Computed values

TaSiC2 in P3m1 by PET-OMat-S (machine-learned potential) -> E_form 0.38 eV per atom
AlB5N6 in Amm2 by PET-OMAD-S+D3(BJ) (machine-learned potential) -> E_form -1.09 eV per atom
Mg3Ni3As4 in P-43m by MACE-MPA-0 (machine-learned potential) -> E_form -0.28 eV per atom
Ti4IrNi3Si4 in Pm by PBEsol -> E_form -0.94 eV per atom
HfZrPtP in P21/m by PW91 -> E_form -1.15 eV per atom
PtNi3AuZn3 in P-4m2 by PBE -> E_form -0.21 eV per atom
BaGaGeH in P3m1 by PBEsol -> E_form -0.56 eV per atom
ScCu4Al8 in I4/mmm by rSCAN (remark: doubtful: it includes the strain energy of another functional's geometry) -> E_form -0.31 eV per atom
SnPb2Ge3 in I-4m2 by MACE-MPA-0 (machine-learned potential) -> E_form 0.18 eV per atom
Ta3Co8Al in R3m by PBE -> E_form -0.24 eV per atom
Ta3NbO10 in Pm by r²SCAN+D3(BJ) -> E_form -3.02 eV per atom
Ge2Bi2STe4 in Cm by PBEsol -> E_form -0.09 eV per atom
IrNiGe2 in Pmn21 by PBE -> E_form -0.27 eV per atom
NbTiReWS8 in Pmm2 by r²SCAN+D3(BJ) -> E_form -1.01 eV per atom
Rb2LiBiCl6 in P4/mmm by PBE -> E_form -1.68 eV per atom
MgGdGa in P-62m by SevenNet-0 (machine-learned potential) -> E_form -0.50 eV per atom
SnBi in R-3m by PBE -> E_form 0.12 eV per atom
Mg2ZrTiS6 in R3 by PBE -> E_form -1.38 eV per atom
Ga2Al3P4As in R3m by revTPSS (remark: doubtful: it includes the strain energy of another functional's geometry) -> E_form -0.47 eV per atom
BiGe2SbTe5 in P3m1 by r2SCAN (remark: doubtful: it includes the strain energy of another functional's geometry) -> E_form -0.09 eV per atom
WMoTe4 in Pm by r²SCAN+rVV10 (remark: doubtful: it includes the strain energy of another functional's geometry) -> E_form -0.18 eV per atom
In2Ga2SSe3 in P3m1 by RPBE+D3 (remark: doubtful: it includes the strain energy of another functional's geometry) -> E_form -0.57 eV per atom
antifluorite Mg2Sn in Fm-3m by MACE-MPA-0 (machine-learned potential) -> E_form -0.19 eV per atom; vs measured: formation enthalpy -18.3 kcal/mol (298 K)
CaMgPt3O8 in R3m by PBEsol (remark: doubtful: it includes the strain energy of another functional's geometry) -> E_form -1.43 eV per atom
TiNiCuZn in P4mm by PBE -> E_form -0.22 eV per atom
ZrVZn in P-62c by PBE -> E_form 0.04 eV per atom
YLuAl2O6 in Pmma by SevenNet-0 (machine-learned potential) -> E_form -3.33 eV per atom
NbW4Ge3Si7 in Cm by PBEsol -> E_form -0.35 eV per atom
CoPdGeSi in P21 by PBE -> E_form -0.28 eV per atom
InS in Pnnm by TPSS (remark: doubtful: it relaxed to a cell whose proportions differ from the given one's by over 8%) -> E_form -0.52 eV per atom; vs measured: formation enthalpy -138.1 kJ/mol (298.15 K)
La2BiO2 in I4/mmm by SevenNet-l3i5 (machine-learned potential) -> E_form -2.70 eV per atom
TiHfSi in P63/mmc by PBEsol -> E_form -0.63 eV per atom